First-principles data

## amorphous Si30B8O72 (borosilicate glass, 4 B : 15 Si), reaction B-O + H2O → B-OH + H-O of one molecule with one B-O bond, attack on B with 3 O ligands, at one bond of length 1.37 Å selected for a low TS, leaving O attached to 1 B and 1 Si at 124° relative to the bond
PBE0-D3(BJ) on r²SCAN+rVV10 geometries results
remark: barely checked against measurements; the glass is a bond-switching model; probably about 0.2 eV too low, to judge by coupled cluster on molecules
relative TS energy ΔE_TS (w.r.t. the gas-phase reactant and guest-free glass): 0.35 eV
barrier to reaction from the molecule's energetically most favourable state beside the bond: 0.84 eV

## amorphous SiO2 with 4.1 OH per nm², reaction [C4H10O3P]* + Ru(PhEt)(Et-chd) → [C4H10O3P]Ru(PhEt)* + Et-chd (Ru(PhEt)(Et-chd) = (1-ethyl-1,4-cyclohexadiene)(ethylbenzene)ruthenium) at a full inhibitor layer of butylphosphonic acid (bound by BuPO3H2 + OH* → PC4H10O3* + H2O; 3.4 per nm²), less one molecule per cell,, 1.45 nm² cell
r²SCAN+rVV10 results
remark: not checked against measurements; from a constrained structure, not a true saddle; one patch of a glass that a learned potential made; the constraint may raise the top; the products lie above the transition state; the slab has a lower form
ΔE_TS (vs. separated reactants): 1.55 eV

## clean (0001) surface of ruthenium, reaction Hf(NMe2)4 → Hf(NMe2)3* + NMe2* (Hf(NMe2)4 = tetrakis(dimethylamido)hafnium) at a full inhibitor layer of 1,3-dimethylimidazol-2-ylidene (bound by IMe → C5H7N2* + ½ H2; 3.8 per nm²), less one molecule per cell,, 1.57 nm² supercell
rev-vdW-DF2//r²SCAN+rVV10 results
remark: not checked against measurements; from a constrained structure, not a true saddle
ΔE_TS (vs. separated reactants): 4.60 eV
transition-state energy relative to the adsorbed state: 5.46 eV
inhibitor-induced shift in transition-state energy (inhibited minus uninhibited surface, each at its best site): 7.16 eV

## bare Mo(110), reaction Mo(CO)6 → Mo(CO)5* + CO* at a full inhibitor layer of aniline (bound by aniline → C6H6N* + ½ H2; 2.6 per nm²), 1.54 nm² cell
r²SCAN+rVV10 results
remark: not checked against measurements
ΔE_TS (vs. separated reactants): 0.83 eV
transition-state energy relative to the adsorbed state: 1.36 eV
inhibitor-induced shift in transition-state energy (inhibited minus uninhibited surface, each at its best site): 6.14 eV
ΔE_rxn (separated reactants → adsorbed products): -0.76 eV

## bare TiN(100), reaction Ru(dmbd)(CO)3 → Ru(CO)3* + dmbd* (Ru(dmbd)(CO)3 = tricarbonyl(2,3-dimethylbutadiene)ruthenium) at a full inhibitor layer of acetylacetone (enol) (bound by Hacac → C5H7O2* + ½ H2; 3.4 per nm²), 1.78 nm² cell
rev-vdW-DF2//r²SCAN+rVV10 results
remark: not checked against measurements; from a constrained structure, not a true saddle
ΔE_TS (vs. separated reactants): 6.19 eV
inhibitor-induced shift in transition-state energy (inhibited minus uninhibited surface, each at its best site): 6.68 eV

## bare Cu(111), reaction [C5H7O2]* + Ru(dmbd)(CO)3 → [C5H7O2]Ru(dmbd)(CO)2* + CO (Ru(dmbd)(CO)3 = tricarbonyl(2,3-dimethylbutadiene)ruthenium) at a full inhibitor layer of acetylacetone (enol) (bound by Hacac → C5H7O2* + ½ H2; 2.7 per nm²), 1.48 nm² cell
optB88-vdW//r²SCAN+rVV10 results
remark: not checked against measurements
ΔE_TS (vs. separated reactants): 1.21 eV
transition-state energy relative to the adsorbed state: 1.88 eV
ΔE_rxn (separated reactants → adsorbed products): 1.04 eV
reaction energy to the fully separated products, referenced to the separated reactants: 1.25 eV

## hydroxylated m-ZrO2(-111) with 4.5 bridging OH/nm², reaction O-H* + Ru(EtCp)2 → O-Ru(EtCp)* + EtCpH (Ru(EtCp)2 = bis(ethylcyclopentadienyl)ruthenium) at a full inhibitor layer of trimethoxy(propyl)silane (bound by Si(nPr)(OMe)3 + H* → SiC5H13O2* + CH4O; 2.3 per nm²), 1.33 nm² supercell
ωB97M-V//r²SCAN+rVV10 results
remark: not checked against measurements; from a constrained structure, not a true saddle
ΔE_TS (vs. separated reactants): 3.89 eV
transition-state energy relative to the adsorbed state: 4.67 eV
inhibitor-induced shift in transition-state energy (inhibited minus uninhibited surface, each at its best site): 2.88 eV

## a-HfO2 slab with 6.7 surface OH per nm², reaction Hf(NMe2)4 → HfC8H24N4(H)* (in which the surface's O-H bond parts, with what it took from the surface in brackets; Hf(NMe2)4 = tetrakis(dimethylamido)hafnium) at a full inhibitor layer of aniline (bound by aniline + OH* → C6H6N* + H2O; 4.2 per nm²), 1.19 nm² supercell
ωB97M-V//r²SCAN+rVV10 results
remark: not checked against measurements; one patch of a glass that a learned potential made
ΔE_TS (vs. separated reactants): 0.52 eV
transition-state energy relative to the adsorbed state: 1.35 eV
inhibitor-induced shift in transition-state energy (inhibited minus uninhibited surface, each at its best site): 3.17 eV

## amorphous Si3N4 surface with 4.3 NH2 nm⁻² and 4.3 NH nm⁻², reaction N-H* + Hf(OtBu)4 → N-Hf(OtBu)3* + tBuOH (Hf(OtBu)4 = tetrakis(tert-butoxo)hafnium) at a full inhibitor layer of acetylacetone (enol) (bound by Hacac + NH2* → C5H7O2* + NH3; 3.4 per nm²), less one molecule per cell,, 1.16 nm² supercell
ωB97M-V//r²SCAN+rVV10 results
remark: not checked against measurements; a higher saddle may lie on the way; its edge-sharing tetrahedra may be unusually reactive; one patch of a glass that a learned potential made; the slab has a lower form
ΔE_TS (vs. separated reactants): 2.29 eV
inhibitor-induced shift in transition-state energy (inhibited minus uninhibited surface, each at its best site): 3.37 eV

## amorphous WO3 surface bearing 4.1 OH groups per square nanometer, a model of the native oxide on W metal, reaction O-[C3H9Si]* + MoCl5 → O-MoCl4* + [C3H9Si]Cl at a full inhibitor layer of (dimethylamino)trimethylsilane (bound by SiMe3(NMe2) + H* → SiC3H9* + C2H7N; 2.7 per nm²), less one molecule per cell,, 1.46 nm² supercell
rev-vdW-DF2//r²SCAN+rVV10 results
remark: not checked against measurements; an unconfirmed saddle; one patch of a glass that a learned potential made
ΔE_TS (vs. separated reactants): 1.87 eV
transition-state energy relative to the adsorbed state: 2.59 eV

## clean (110) surface of tungsten, reaction Mo(CO)6 → Mo(CO)5* + CO* at a full inhibitor layer of benzotriazole (bound by benzotriazole → C6H5N3*; 2.0 per nm²), 1.48 nm² supercell
rev-vdW-DF2//r²SCAN+rVV10 results
remark: not checked against measurements; from a constrained structure, not a true saddle
ΔE_TS (vs. separated reactants): -0.85 eV
inhibitor-induced shift in transition-state energy (inhibited minus uninhibited surface, each at its best site): 3.99 eV

## a-Al2O3 slab with 7.2 surface OH per nm², reaction [C2H5O]* + HfCl4 → Cl* + [C2H5O]HfCl3 at a full inhibitor layer of ethanol (bound by EtOH + OH* → C2H5O* + H2O; 5.4 per nm²), less one molecule per cell,, 1.11 nm² supercell
r²SCAN+rVV10 results
remark: not checked against measurements; from a constrained structure, not a true saddle; one patch of a glass that a learned potential made; the products lie above the transition state; the slab has a lower form
ΔE_TS (vs. separated reactants): -0.44 eV

## hydrogen-free a-SiOC containing 9 at.% carbon (Si42C10O64 cell), reaction Si-O + HF → Si-F + H-O of one molecule with one Si-O bond, for cleavage of one 1.67 Å bond selected for a low transition-state energy, where the attacked Si has 4 O neighbors and the departing O has 2 Si neighbors, with an Si–O–Si angle of 133°
rev-vdW-DF2 on r²SCAN+rVV10 geometries results
remark: barely checked against measurements; the glass is a bond-switching model; probably about 0.2 eV too low, to judge by coupled cluster on molecules
relative TS energy ΔE_TS (w.r.t. the gas-phase reactant and guest-free glass): 0.17 eV
barrier to reaction from the molecule's energetically most favourable state beside the bond: 0.68 eV

## a-Ta2O5 slab with 4.7 surface OH per nm², reaction O-H* + MoOF4 → O-MoF4(OH)*, 1.27 nm² supercell
r²SCAN+rVV10 results
remark: this method missed its lab check on barriers; a lower path may exist; a proton moves first, over the path's highest saddle; one patch of a glass that a learned potential made; other bonds change too; the slab has a lower form
transition-state energy (relative to the separated reactants, after a proton's move): -1.41 eV

## bridged organosilica glass (SiCOH) with 25% CH2 and 75% O bridges (simulated as Si32C16O48H32), reaction Si-O + HF → Si-F + H-O of one molecule with one Si-O bond, for one 1.62 Å Si–O bond selected for low product energy, attacked Si coordinated by 4 O, leaving O by 2 Si, Si–O–Si angle 162°
r²SCAN on r²SCAN+rVV10 geometries results
remark: barely checked against measurements; the glass is a bond-switching model; probably about 0.2 eV too low, to judge by coupled cluster on molecules
relative TS energy ΔE_TS (w.r.t. the gas-phase reactant and guest-free glass): 0.76 eV
barrier to reaction from the molecule's energetically most favourable state beside the bond: 1.04 eV

## a-InGaZnO4 slab with 6.9 surface OH per nm², reaction O-H* + Ru(EtCp)2 → O-Ru(EtCp)* + EtCpH (Ru(EtCp)2 = bis(ethylcyclopentadienyl)ruthenium), 1.16 nm² supercell
HSE06-D3(BJ)//r²SCAN+rVV10 results
remark: r2SCAN+rVV10 missed its lab check on barriers; one patch of a glass that a learned potential made; the slab has a lower form
ΔE_TS (vs. separated reactants): 0.72 eV